First-principles data

When manganese perrhenate (#164) is calculated with DFT-r2SCAN, the mean atomic volume is 16.8 A^3/atom.
We ran DFT-r2SCAN on Li6Tc4O17 (#148) and found that its computed bandgap energy is 2.26 eV.
We ran r2SCAN+rVV10 on Rb2Ag2SiTe4 (#72) and found that its mean atomic volume is 32.6 A^3/atom.
When SrMnCmO4 (I4mm) is calculated with DFT-r2SCAN, the enthalpy of formation is -2.91 eV/atom.
When BeMnCl4 (#7) (element: Mn) is calculated with PBEsol+U+V (U and V by linear response), the E_g (PBEsol+U+V) is 4.97 eV.
We ran DFT-r2SCAN on scandium monobismuthide (#194) (no spin) and found that its B_0 is 63 GPa.
When ferrous fluoride (#12) is calculated with r2SCAN+U, the enthalpy of formation is -2.51 eV/atom. Experiment gives FeF2 (P42/mnm) a formation enthalpy of -711.3 kJ/mol (298 K).
When NiSbO3F (#9) is calculated with r2SCAN+U, the computed smallest valence-to-conduction band separation at the same k-point is 1.61 eV.
When Gd4Ag15In5 (#156) is calculated with DFT-r2SCAN (remark: the magnetic order is undecided), the total magnetic moment per atom is 0.00 μB/atom.
When Cs3FeCl2F4 (#123) is calculated with DFT-r2SCAN, the maximum atomic magnetic moment μ_max is 3.92 Bohr magnetons, the magnetization is 0.00 T and the E(lowest non-FM order) − E(FM) is -133 meV per magnetic atom.
When beta-trilithium phosphate is calculated with DFT-r2SCAN, the density is 2.51 g cm⁻³, the formation energy ΔE_cp relative to the most competing phases is -151 meV/atom and the cohesive energy is 5.02 eV/atom. Experiment gives it a density of 2.479 g/cm³ (lithiophosphate, X-ray density from cell).
When Pb4S3Br2 (#63) is calculated with r2SCAN+rVV10, the enthalpy of formation is -0.76 eV/atom.
We ran DFT-HSE06 on Cs2MgSiSe4 (#121) and found that its computed bandgap energy is 3.77 eV.
We ran r2SCAN+rVV10 on CaMnIrO6 (P21) and found that its total magnetic moment per atom is 0.00 μB/atom.
When europium(II) thiosilicate (#4) is calculated with r2SCAN+rVV10, the total magnetic moment per atom is 2.00 μB/atom.
We ran r2SCAN+U on PaVF6 (Fm-3m) and found that its total magnetic moment per atom is 0.50 μB/atom.
When chalcopyrite cadmium tin diarsenide is calculated with DFT-PBE, the density is 5.38 g cm⁻³, the formation energy ΔE_cp relative to the most competing phases is -44 meV/atom, the cohesive energy is 2.60 eV/atom and the DOS(E_F) is 0.004 per eV per atom. In the lab, it shows a density of 5.72 g/cm³ (chalcopyrite).
We ran DFT-r2SCAN on Ra3BaSi2O4 (#11) and found that its mean atomic volume is 24.2 A^3/atom.
We ran DFT-HSE06 on TlBi3O4Br4 (#38) and found that its computed smallest valence-to-conduction band separation at the same k-point is 2.20 eV and its computed energy gap including spin-orbit interaction is 1.85 eV.
We ran rev-vdW-DF2 on Tl2HgO2 (Pnnm) and found that its density is 9.47 g cm⁻³.
We ran HSE06+D3 on LaBiO2I2 (#99) and found that its computed smallest valence-to-conduction band separation at the same k-point is 2.81 eV, its density is 7.32 g cm⁻³ and its formation energy ΔE_cp relative to the most competing phases is 18 meV/atom.
When NbFe4As2 (P42/mnm) is calculated with DFT-r2SCAN, the maximum atomic magnetic moment μ_max is 2.53 Bohr magnetons, the magnetization is 1.20 T, the modulus of the electron spin polarization P(E_F) is 40 % and the E(lowest non-FM order) − E(FM) is 32.2 meV per magnetic atom.
When BaCaCo2O5 (#125) is calculated with r2SCAN+U+rVV10 fit to orders, Monte Carlo, the antiferromagnetic ordering temperature T_N by total-energy mapping is 523 K.
We ran DFT-PBE on EuRu2Si2 (#139) and found that its B_0 is 111 GPa.